DFT results

Ba₂Sr₆MnTi₇O₂₂ [Cmm2] by r2SCAN+U shifted to the HSE06 gap → calculated onset above band gap 1.02 eV, onset of direct absorption at 10 per μm 2.40 eV, direct absorption at 589 nm 0.72 per μm, efficiency of an ideal solar cell 0.5 μm thick by direct absorption 10.2 %